* β-Si₃N₄, Al–Hf defect pair (AlSi–HfSi), charge 0, spin 1/2, about Cs symmetry, nucleus: Si with 4 N at 1.73 to 1.75 Å, 3.26 Å from the atom with the most spin, mean of 2 alike: HSE06 (remark: the isotropic part lacks core polarization) isotropic ²⁹Si hyperfine coupling a 4.47 MHz, axial ²⁹Si hyperfine coupling b (A∥ = a + 2b) -0.49 MHz
* rupture of the Si–N linkage of Si(OH)₃–NHSiH₃ (a molecular model of silicon nitride) on reaction with the F⁻ ion in water, 2 added explicit waters, c(etchant) = 1 mol/L, along the associative path: LC-ωPBE-D3(BJ)/SMD//B3LYP-D4 (remark: this method missed its lab check; ωB97M-V's Si-N barriers are far below those from measured etch rates) Gibbs energy barrier at 25 °C (largest rise from the reactants or any minimum reached first) 55.2 kJ/mol, log10 of the Eyring rate per bond in s⁻¹ (25 °C, 1 mol/L of etchant) 3.1
* hydroxylated β-Ga₂O₃(010) with 5.8 terminal and 5.8 bridging OH/nm², reaction O-InMe(dmp)* + H2O → O-In(OH)(dmp)* + CH4 (co-reactant's ligand exchange; following O-H* + InMe2(dmp) → O-InMe(dmp)* + CH4; the grafted In is bonded to two OH of the surface; dmp = 3-dimethylaminopropyl), cell cross-section 1.37 nm² parallel to the surface: r2SCAN+rVV10 lower bound on the transition state's imaginary frequency 1079 cm-1
* first intermediate of Si-O bond cleavage in the SiO₂ cluster model Si(OSiH₃)(OH)₂-OH by H₃PO₄ in the presence of H₃O⁺ in aqueous solution, 3 further explicit waters, etchant at 1 mol/L, its parts already together, associative path; at this point: adduct: ωB97M-V/SMD//B3LYP-D4 Si-O Wiberg bond order (bond to the leaving group) 0.71, intrinsic atomic orbital charge on the central Si 1.89 e, intrinsic atomic orbital charge on the leaving O -0.87 e
* Rh(MeCp) adsorbed on Rh(211) precovered with 5.6 O per nm², 1.07 nm² of surface per periodic cell: rev-vdW-DF2 (remark: the search may have missed a lower arrangement of the layer) shortest bond from adsorbate Rh to surface Rh 2.60 Å, longest Rh-C bond length within the adsorbate 2.24 Å, longest C-C bond length within the adsorbate 1.49 Å
* SiH3 adsorbed on Si-terminated PtSi(011) (axes b < a < c) precovered with 3.8 CH2CHCH2 per nm², 1.58 nm² cell: rev-vdW-DF2 net Bader charge on the adsorbate 0.01 e, work function change on adsorption 0.18 eV, highest harmonic wavenumber of the adsorbate 2144 cm-1
* 3C-SiC in F4̄3m, Si-site Fe (FeSi), 3C polytype, charge -1, spin 5/2, about Td symmetry, nucleus: C with 4 Si at 1.88 to 1.89 Å, 3.61 Å from the atom with the most spin, mean of 12 alike: HSE06 principal ¹³C hyperfine value (smallest in size) 0.41 MHz, principal ¹³C hyperfine value (middle in size) -0.52 MHz, principal ¹³C hyperfine value (largest in size) -0.61 MHz, core-polarization part of the isotropic ¹³C hyperfine coupling -0.06 MHz
* amorphous indium gallium zinc oxide with an atomic ratio of In:Ga:Zn = 4:1:1, H atom (neighbours In at 1.86 Å (which has 5 O), In at 1.90 Å (5 O); nearest O at 2.35 and 2.46 Å) at an O vacancy with one H 4.0 Å away (charge 0; as H on metal; the missing O was bonded to 3 In and 1 Ga; the metals nearest to the vacant site are In at 1.8 Å, In at 1.9 Å, In at 2.5 Å, In at 3.3 Å and In at 3.4 Å): r2SCAN (remark: a learned potential made the glass; it may ionize in a larger cell; this form is never the stable one in HSE06) net s spin on the atom (in its PAW sphere) 0.005 electrons
* diffusion of the interstitial H along the coincidence interface of Si-terminated CoSi2(111) with Ti(0001), 7:12 lattice match, 10.9° rotation, strains of -2.2% and -2.2% in Ti: PBEsol (remark: the same calculation in r2SCAN missed its lab check; an idealized interface; the defect probably lies lower away from the interface; not relaxed in its magnetic state; the interface was relaxed in a higher electronic state) segregation energy from the same defect in bulk CoSi2 (negative if bound) -1.38 eV
* BiSbTe3 in P2/m, Gd on Bi's site, an ordered alloy, with the pure elements as reservoirs: r2SCAN+rVV10 with HSE06 band edges (remark: an unsure finite-size correction; the guest's 4f shell is frozen; not checked against measurements) formation energy with Fermi level in mid gap -3.28 eV, most stable charge with Fermi level in mid gap 0.00 e
* the reaction O3* → O2* + O* on Ru(0001) precovered with 2.9 C2H5 per nm², 1.02 nm² cell: optB88-vdW//rev-vdW-DF2 (remark: the same calculation in rev-vdW-DF2 missed its lab check on clean surfaces' barriers; the layer rearranges into a higher form than its reference, and a lower one may exist; the search may have missed a lower arrangement of the layer; no saddle, as the path falls straight to the products; a reactant or product has no intact minimum) energy of the proposed path's top relative to the gas-phase reactant -3.42 eV
* the aqueous cleavage of the Ti-O bond of TiF3-OSi(OH)3 (a cluster model of a silicate of Ti) by HF2⁻, 3 further explicit waters, etchant at 1 mol/L, a path on which the metal first binds the new group: ωB97M-V/SMD//B3LYP-D4 (remark: this method missed its lab check; the metal has fewer neighbors than in many solids, so may react far more easily than its film; the metal may hold too few waters; ωB97M-V's barriers on metals are below measured ones; forms with a further bridge, which can be much lower, were left out) gas-phase electronic part of the Gibbs energy barrier at 25 °C 3.3 kJ/mol, continuum solvation part of the Gibbs energy barrier at 25 °C 30.3 kJ/mol, zero-point part of the Gibbs energy barrier at 25 °C 0.2 kJ/mol, thermal enthalpy part of the Gibbs energy barrier at 25 °C -2.5 kJ/mol, entropic (-TΔS) part of the Gibbs energy barrier at 25 °C 4.7 kJ/mol
* m-ZrO₂, O-site Se (SeO), charge +1, spin 1/2, on the O site with 3 Zr at a mean 2.09 Å, about C1 symmetry, nucleus: O with 3 Zr at 2.09 to 2.20 Å, 2.58 Å from the atom with the most spin: HSE06 (remark: this charge is never the stable one) isotropic ¹⁷O hyperfine coupling a -12.1 MHz, axial ¹⁷O hyperfine coupling b (A∥ = a + 2b) -7.18 MHz, quadrupole coupling eQVzz/h of ¹⁷O -1.32 MHz, field-gradient asymmetry η 0.67, net spin on the atom (in its Voronoi cell) 0.044 electrons, net s spin on the atom (in its PAW sphere) 0.002 electrons
* the gas-phase protolysis NbCl5 + HBr → NbBrCl4 + HCl: transition-state theory with Eckart tunneling on CCSD(T)//ωB97X-D3(BJ) (remark: the same calculation in ωB97M-V missed its lab check on rates; its basis overbinds saddles with such heavy atoms, so the barrier is probably too low) log10 of the rate constant in cm³ molecule⁻¹ s⁻¹ (100 °C, high-pressure limit) -16.1, log10 of the rate constant in cm³ molecule⁻¹ s⁻¹ (200 °C, high-pressure limit) -15.5, log10 of the rate constant in cm³ molecule⁻¹ s⁻¹ (300 °C, high-pressure limit) -15.0, log10 of the rate constant in cm³ molecule⁻¹ s⁻¹ (400 °C, high-pressure limit) -14.6
* amorphous In-Ga oxide (In:Ga = 2:1), O atom (bonded to 2 In and 1 Ga; 3.71 Å from the defect) at an O vacancy holding one H (charge -1; as H on metal; the missing O was bonded to 3 In and 1 Ga; nearest metals In at 1.9 Å, Ga at 2.1 Å, In at 2.1 Å, In at 2.6 Å and In at 3.3 Å): LAK on r2SCAN geometries (remark: such values missed their lab check; a learned potential made the glass; the structure isn't a minimum in HSE06; it may ionize in a larger cell; metals trap two of the electrons, and in HSE06 such forms are almost never as stable as charge +1) quadrupole coupling C_Q of ¹⁷O 4.83 MHz
* the reactant complex of the gas-phase protolysis MoCl4 + H2O2 → Mo(OOH)Cl3 + HCl, triplet: PBE0-D3(BJ)//ωB97X-D3(BJ) (remark: not checked against measurements) enthalpy at 298 K relative to the separated reactants -55.8 kJ/mol
* wurtzite GaN with 4.17% Be and 4.17% Zr on the cation sublattice, zero stress, single Ga₄₄Be₂Zr₂N₄₈ SQS, homogeneous polarization switching via the nonpolar h-BN-like phase: r2SCAN (remark: not checked against measurements) switching barrier 433.7 meV per formula unit, energy of the reversed state relative to the start, with the dopants left in place -1.3 meV per formula unit, spontaneous polarization (half the charge switched along c) 132.2 μC/cm²
* TiCl₄ + HBr → TiBrCl₃ + HCl (gas-phase protonolysis): PBE0-D3(BJ)//ωB97X-D3(BJ) (remark: the same calculation in ωB97M-V missed its lab check on transition metals' reaction enthalpies) reaction enthalpy at 298 K -1.3 kJ/mol
* rhombohedral Bi₂Se₃ in R3̄m, Li interstitial defect (Liᵢ), Δμ_i = 0 for all elements, relative to the elemental phases: rev-vdW-DF2 with HSE06 band edges (remark: a lower state may be missing; not checked against measurements) formation energy with Fermi level in mid gap -1.76 eV, most stable charge with Fermi level in mid gap 1 e
* amorphous indium gallium zinc oxide with an atomic ratio of In:Ga:Zn = 5:1:3, O atom (bonded to 2 In and 2 Zn; 2.65 Å from the defect) at interstitial H (charge -1; as H on metal; nearest metals In at 2.0 Å, In at 2.0 Å, Zn at 2.6 Å, Zn at 3.0 Å and Ga at 3.2 Å): LAK on r2SCAN geometries (remark: such values missed their lab check; a learned potential made the glass; usually not the lowest form at this charge) quadrupole coupling C_Q of ¹⁷O -0.70 MHz
* [La(C₆H₅O₂)(H₂O)₈]²⁺(aq), tricapped trigonal prismatic, singlet, ligand bound by 1 phenolic O, protonated at phenolic O; ligand, in any protonation state: catecholate: ωB97M-V/SMD//B3LYP-D4 with no outer waters intrinsic atomic orbital charge on La 1.70 e, intrinsic atomic orbital charge on the catecholate ligand -0.57 e, mean intrinsic atomic orbital charge per water ligand 0.11 e, intrinsic atomic orbital charge on the most positive H 0.426 e
* bare hexagonal La2O3(0001), band of the rock of CH3 bonded to N (mixed with the antisymmetric N-C stretch of CH3 bonded to N; the 3rd highest in wavenumber of 4 such; one mode per cell) at the reacting site after the step SiMe3(NMe2) → SiMe3* + NMe2*, 1.2 nm² cell: PBEsol (remark: not checked against measurements; the product may have lower forms; rough, from few k-points) infrared intensity (per cell, summed over both in-plane directions) 13 km/mol
* slab of Ge(111) whose top-layer atoms are each capped with one H, etch step (*Ge)3Ge(OH) + H2O(g) → (*Ge)2Ge(OH)2 + *GeH (H2O breaking the Ge-Ge back bond), computational cell spanning 1.25 nm² in the surface plane: r2SCAN+rVV10 length of the new Ge-O bond in the product 1.80 Å, length of the new Ge-H bond in the product 1.54 Å
* β-ZrF₄(100) slab, ligand transfer F* + SiCl4 → Cl* + SiFCl3, which hands Cl to a top Zr atom (originally bonded to 6 F; already with 2 Cl in place of as many F), simulation cell with a 1.54 nm² cross-section parallel to the surface: r2SCAN+rVV10 (remark: other bonds change too) zero-point correction to the reaction energy (from the separated reactants to the separated products) 0.01 eV